Simulation summary

Q: What does PET-MAD-S 1.6 (machine-learned potential) give for AgZrHf (P4/mmm) (remark: without LO-TO splitting)?
A: The highest phonon wavenumber at q = 0 (without LO–TO splitting) is 187 cm-1.

Q: What does MACE-MPA-0 (machine-learned potential) give for Ga4ScY3O12 (Pm) (remark: without LO-TO splitting)?
A: The highest phonon wavenumber at q = 0 (without LO–TO splitting) is 641 cm-1.